r2SCAN gives Al diffusion along the coincidence interface of Rh(111) with O-terminated α-quartz SiO2(0001) (matched at 13:4 surface cells, rotated by 13.9°, SiO2 strained by -1.5% and -1.5%) (remark: this method missed its lab check; an idealized interface; metastable, as the host can rebuild around the defect) an energy of interstitial or interstitialcy Al above the most favourable Al configuration there of 0.54 eV.